An F atom (bonded to B; one of 3 alike) of intact adsorbed BF3 on amorphous Si3N4 with 4.3 NH2 and 4.3 NH per nm² (coverage 0.86 per nm²) was studied in r2SCAN on r2SCAN+rVV10 geometries (remark: one small patch, and a learned potential made the glass; the surface is metastable, as it has a lower form), where its ground-state QTAIM charge of F equals -0.85 e, its F Bader charge (core-hole state, incl. hole charge) equals -0.01 e, its ΔN_Bader of the adsorbate (core-hole state minus ground state, overestimates charge transfer) equals 0.11 and its range (max − min) of F 1s shifts over like atoms in the initial-state approximation equals 0.24 eV.
Interstitial H (H_i) in CdTe (cadmium telluride) (charge -1, C2v symmetry, atom: the defect's H, with 2 Cd as neighbours) was studied in r²SCAN, where its single-atom spring constant k_max along the stiffest direction with all other atoms clamped equals 4.67 eV/Å², its self-force constant along the middle principal axis with the rest of the lattice frozen equals 2.91 eV/Å², its lowest eigenvalue of the single-atom Hessian (all other atoms frozen) equals 1.16 eV/Å² and its EZP(H) − EZP(D) in the harmonic approximation equals 46 meV.
Within rev-vdW-DF2//r2SCAN+rVV10, 4H-SiC(0001), with one H on each top Si atom, after adsorbing 6.1 H per nm² (cell area 0.98 nm²) (remark: a rebuilt layer, which a real surface needn't reach; on the hexagonally stacked one of this polytype's two terraces; r2SCAN+rVV10 missed its lab check on level shifts) is found to have a vacuum level shift relative to the unmodified surface, referenced to the electrostatic potential deep in the slab of -0.25 eV.
Within rev-vdW-DF2 on r2SCAN+rVV10 geometries, the reaction Si-Si + HF → Si-F + H-Si of one molecule with one Si-Si bond in hydrogenated amorphous silicon carbide (a-SiC:H, 42 at.% H, Si40C44H60 cell) (at a representative 2.21 Å Si–Si bond, attacked Si coordinated by 1 H, 2 C and 1 Si, leaving Si by 3 C and 1 Si at 88°, 100° and 115° to the bond) (remark: not checked against measurements; the glass is a bond-switching model) is found to have a pre-reaction complex (PRC) formation energy from the free gas molecule and the empty glass host of -0.35 eV.